Q: What does PBE give for a two-dimensional structure of CuSnO2 (+0.8% in-plane biaxial strain)?
A: The N(E) within ~0.2 eV of E_F is 0.234 states/eV per atom.

Q: What does r²SCAN+rVV10 give for AuTlTe2 (I-4m2)?
A: The N(E) within ~0.2 eV of E_F is 0.573 states/eV per atom and the average band velocity magnitude at E_F is 5.685 10⁵ m/s.

Task: estimate the SCAN result for alpha′-Ag3In (Pm-3m) (under 5 GPa pressure) (remark: doubtful).
Answer: N(E) within ~0.2 eV of E_F 0.266 states/eV per atom

Q: What does SCAN give for HfMoSe3Te (P3m1)?
A: The N(E) within ~0.2 eV of E_F is 0.347 states/eV per atom.

Task: estimate the r2SCAN result for TaWAs2 (Pmm2) ((100)-plane biaxial strain: -2.4%).
Answer: N(E) within ~0.2 eV of E_F 0.366 states/eV per atom, average band velocity magnitude at E_F 4.396 10⁵ m/s, total energy per atom referenced to zero strain 24.49 meV atom⁻¹ and mean in-plane normal stress in the tension-positive convention -9.852 GPa

Q: What does TPSS give for Pt6SiGe2 (P-6)?
A: The N(E) within ~0.2 eV of E_F is 0.212 states/eV per atom.

Q: What does revPBE give for Ba2MnNiO6 (P4/mmm) (+1% [110] uniaxial strain, lateral dimensions fixed)?
A: The N(E) within ~0.2 eV of E_F is 1.000 states/eV per atom, the spin polarisation in the vicinity of the Fermi level is -1.87 % and the max. atomic spin moment m_s is 2.469 Bohr magnetons.

Q: What does r2SCAN give for Mn6SnBi (P-6m2) ((11-20)-plane biaxial strain: -3%) (remark: doubtful)?
A: The N(E) within ~0.2 eV of E_F is 0.807 states/eV per atom and the spin polarisation in the vicinity of the Fermi level is -3.49 %.

Q: What does LDA (VWN) give for B2 WMo (Pm-3m) (-4.5% strain applied along the [111] axis)?
A: The N(E) within ~0.2 eV of E_F is 0.527 states/eV per atom.

Task: estimate the LDA result for D022 TaAl3 (I4/mmm).
Answer: N(E) within ~0.2 eV of E_F 0.147 states/eV per atom and average band velocity magnitude at E_F 3.513 10⁵ m/s

Task: estimate the PBE result for LiMgAuSn (F-43m).
Answer: N(E) within ~0.2 eV of E_F 0.193 states/eV per atom, average band velocity magnitude at E_F 8.298 10⁵ m/s, G_H 17.57 GPa, VRH-averaged elastic modulus E 48.47 GPa, elastic tensor component C11 71.94 GPa and elastic tensor component C12 64.79 GPa

Q: What does PBEsol give for Cu2GaAl2 (P3m1)?
A: The N(E) within ~0.2 eV of E_F is 0.314 states/eV per atom.

Task: estimate the PBE+D3(BJ) result for Bi2Sb2P3I3 (Cm) ((001) plane strained biaxially by +1%, remaining dimensions unchanged).
Answer: N(E) within ~0.2 eV of E_F 0.339 states/eV per atom, total energy per atom referenced to zero strain 1.281 meV atom⁻¹ and mean in-plane normal stress in the tension-positive convention 0.680 GPa

Q: What does PBE give for In2NAs (P3m1) ((0001)-plane biaxial strain: +1%)?
A: The N(E) within ~0.2 eV of E_F is 0.197 states/eV per atom, the average band velocity magnitude at E_F is 3.471 10⁵ m/s, the total energy per atom referenced to zero strain is 1.488 meV atom⁻¹ and the mean in-plane normal stress in the tension-positive convention is 1.152 GPa.

Task: estimate the r2SCAN result for Co2Ni2GeSi3 (Pm) (lattice fixed to that of Pt2Ni2GeSi3).
Answer: N(E) within ~0.2 eV of E_F 0.347 states/eV per atom

Task: estimate the r2SCAN result for Sn2SbNbO6 (Pmm2).
Answer: N(E) within ~0.2 eV of E_F 0.234 states/eV per atom

Q: What does SCAN give for TlGaSb2 (P4/mmm) (remark: doubtful: the k-mesh, or the interpolation on it, may be too coarse)?
A: The N(E) within ~0.2 eV of E_F is 0.394 states/eV per atom and the average band velocity magnitude at E_F is 7.470 10⁵ m/s.

Task: estimate the PBE result for Mn2PtPdNi4 (Pmmm).
Answer: N(E) within ~0.2 eV of E_F 0.814 states/eV per atom, spin polarisation in the vicinity of the Fermi level 3.84 % and max. atomic spin moment m_s 3.776 Bohr magnetons

Task: estimate the PBE result for L12 TiPt3 (Pm-3m) ((110) plane strained biaxially by +1%, remaining dimensions unchanged) (remark: doubtful: the k-mesh, or the interpolation on it, may be too coarse).
Answer: N(E) within ~0.2 eV of E_F 0.333 states/eV per atom

Task: estimate the r²SCAN+rVV10 result for Se (Pmma).
Answer: N(E) within ~0.2 eV of E_F 0.451 states/eV per atom

Q: What does rev-vdW-DF2 give for GeSi4C4Sn (P3m1) ((0001) plane strained biaxially by +1.5%, remaining dimensions unchanged) (remark: doubtful)?
A: The N(E) within ~0.2 eV of E_F is 0.199 states/eV per atom.

Task: estimate the LDA result for TaWN2 (Imm2) (+1.5% biaxial strain in the (001) plane).
Answer: N(E) within ~0.2 eV of E_F 0.364 states/eV per atom and average band velocity magnitude at E_F 5.265 10⁵ m/s

Task: estimate the PBE result for ZrCu (Pm-3m).
Answer: N(E) within ~0.2 eV of E_F 1.413 states/eV per atom and average band velocity magnitude at E_F 2.917 10⁵ m/s

Task: estimate the PBE result for WMn3Zn4 (P4/mmm).
Answer: N(E) within ~0.2 eV of E_F 0.526 states/eV per atom, spin polarisation in the vicinity of the Fermi level -11.05 % and max. atomic spin moment m_s 3.117 Bohr magnetons

Q: What does WC give for AlB2-type VB2 (P6/mmm) (+0.8% strain applied along the [1-100] axis)?
A: The N(E) within ~0.2 eV of E_F is 0.411 states/eV per atom and the average band velocity magnitude at E_F is 4.833 10⁵ m/s.

Task: estimate the PBE result for NiCoB2 (Pmn21).
Answer: N(E) within ~0.2 eV of E_F 0.471 states/eV per atom

Q: What does PBE give for VWCP (R3m)?
A: The N(E) within ~0.2 eV of E_F is 0.526 states/eV per atom, the average band velocity magnitude at E_F is 3.419 10⁵ m/s, the directionally averaged bare plasma frequency is 3.962 eV, the in-plane Drude plasma frequency is 4.291 eV, the free-carrier plasma energy in the c direction is 3.206 eV and the mean ρ_0 × λ over crystal directions is 12.65 10⁻¹⁶ Ω m².

Q: What does r2SCAN give for WNbS2Se2 (P3m1) ((0001)-plane biaxial strain: +2.4%)?
A: The N(E) within ~0.2 eV of E_F is 0.479 states/eV per atom.

Task: estimate the PBE result for Pb2NbRuO6 (P4/mmm).
Answer: N(E) within ~0.2 eV of E_F 0.280 states/eV per atom, spin polarisation in the vicinity of the Fermi level -50.36 % and max. atomic spin moment m_s 0.834 Bohr magnetons

Q: What does LDA give for gamma-TiH (P42/mmc) (under 5 GPa pressure)?
A: The N(E) within ~0.2 eV of E_F is 0.574 states/eV per atom and the average band velocity magnitude at E_F is 2.615 10⁵ m/s.

Q: What does PBE give for Ti2CS2 (I4/mmm) (under 6 GPa pressure) (remark: doubtful)?
A: The N(E) within ~0.2 eV of E_F is 0.287 states/eV per atom.

Task: estimate the r2SCAN result for SnGe (P-3m1).
Answer: N(E) within ~0.2 eV of E_F 0.181 states/eV per atom, average band velocity magnitude at E_F 4.384 10⁵ m/s, G_H 26.44 GPa, VRH-averaged elastic modulus E 67.63 GPa, elastic tensor component C11 81.15 GPa and elastic tensor component C12 35.68 GPa